## TaNb5N6 (Cm)
r²SCAN results
volume per atom: 10.9 Å³ per atom